Pb2Sn2S3Se (R-3m), (10-10)-oriented surface, 4.8 Å film by SOGGA => valence band maximum below the vacuum level 4.38 eV
YInSnBr6 (P312), (11-20)-oriented surface, 3.7 Å film by HSE06 => valence band maximum below the vacuum level 6.52 eV
Au2BrI, nanosheet by r²SCAN (remark: doubtful) => valence band maximum below the vacuum level 5.04 eV
Mg2MnGaN4 (Pmn2_1), (110)-oriented surface, 8.5 Å film by HISS => valence band maximum below the vacuum level 5.32 eV
WMo3Se4Te4 (Cm), nanosheet, 2 layers by rVV10 (remark: doubtful) => valence band maximum below the vacuum level 5.53 eV
InGaPSb (Cm), (010) surface, 4.2 Å film by HSE06 => valence band maximum below the vacuum level 5.52 eV
InSbGeTe4 (R3m), sheet, 2 layers by HSEsol (remark: doubtful) => valence band maximum below the vacuum level 5.63 eV
Cs2CaClI3 (Immm), (010)-oriented surface, 15.1 Å film by HSE06 => valence band maximum below the vacuum level 6.14 eV
Fr2ThI6 (P-3m1), (10-10)-oriented surface, 21.8 Å film by r²SCAN => valence band maximum below the vacuum level 5.82 eV
Ge2SeTe, nanosheet, under +0.75% of biaxial strain in its plane by TASK (remark: doubtful) => valence band maximum below the vacuum level 4.04 eV
platinum disulfide, nanosheet by HSE12 => valence band maximum below the vacuum level 7.23 eV
RbCl2F (Cm), (010)-oriented surface, 9.2 Å film by LDA => valence band maximum below the vacuum level 6.25 eV
Y4AlCl5 (C2/m), (010) surface, 3.7 Å film by HSE06 => valence band maximum below the vacuum level 3.17 eV
CdHgSSe (P3m1), (11-20) surface, 4.2 Å film by GGA-PBEsol => valence band maximum below the vacuum level 5.77 eV
Sn2GeSi (P2_1/m), (001)-oriented surface, 14.0 Å film, hydrogen-capped by PBEsol+D3(BJ) => valence band maximum below the vacuum level 4.29 eV
MgZnSi2O6 (C2/c), (110)-oriented surface, 12.9 Å film by r²SCAN => valence band maximum below the vacuum level 7.26 eV
CrPS3Te, Cr-site Zn (ZnCr) in a sheet, 1 in 6 by GGA-PBEsol => valence band maximum below the vacuum level 5.50 eV
ZnWN2 (P6_3/mmc), (11-20)-oriented surface, 7.2 Å film by HSE06 => valence band maximum below the vacuum level 4.15 eV
FeSeS (P2_1/c), (010)-oriented surface, 8.3 Å film by GGA-PBEsol => valence band maximum below the vacuum level 4.70 eV
TiS2I2 (C2/m), nanosheet, 2 layers by rVV10 => valence band maximum below the vacuum level 5.88 eV
SrNbNO2 (I4cm), (100) surface, 5.5 Å film by GGA-PBEsol => valence band maximum below the vacuum level 4.30 eV
AgCdAlTe3 (Cm), (010) surface, 11.1 Å film by vdW-DF2 => valence band maximum below the vacuum level 5.49 eV
indium(III) telluride (R-3c), (0001)-oriented surface, 6.7 Å film by r²SCAN+D3(BJ) => valence band maximum below the vacuum level 5.42 eV
Rb3Li2I5 (Immm), (010) surface, 6.1 Å film by HISS => valence band maximum below the vacuum level 6.46 eV
Mg2SnSiAs4 (I-4), (100)-oriented surface, 12.0 Å film by GGA-PBEsol => valence band maximum below the vacuum level 4.99 eV
BaPdO3 (C2/m), (100)-oriented surface, 19.5 Å film by HSE06 => valence band maximum below the vacuum level 4.92 eV
YScCr2O8 (I-4m2), (100)-oriented surface, 6.9 Å film by HSE06 => valence band maximum below the vacuum level 6.97 eV
MgCd2Se2Te (P3m1), (11-20) surface, 8.7 Å film by GGA-PBEsol => valence band maximum below the vacuum level 5.66 eV
CsClF (I4/mmm), (110)-oriented surface, 9.0 Å film by r²SCAN+SOC => valence band maximum below the vacuum level 6.34 eV
Hf2S3Se (P-3m1), sheet, 1 layer by HSE06+D3 => valence band maximum below the vacuum level 6.69 eV
BaThSb2 (R-3m), (11-20)-oriented surface, 9.2 Å film by HISS => valence band maximum below the vacuum level 3.99 eV
KNa2P (Fm-3m), (110) surface, 7.6 Å film by vdW-DF-cx => valence band maximum below the vacuum level 3.18 eV